Calculated properties

[CCSD(T) with measured sublimation enthalpies] Ir(s) growth from the gas-phase reactants Ir(CH2CHCH2)3 + 18 H2O with 9 CO2 and 51/2 H2 as gaseous by-products: reaction enthalpy at 298 K = 6.60 eV
[ωB97M-V with measured sublimation enthalpies] reaction Mo(CH2CHCH2)Cp(CO)2(g) + 8 H2O(g) → Mo(s) + 10 CO(g) + 13 H2(g) (remark: this method missed its lab check): reaction enthalpy at 298 K = 9.94 eV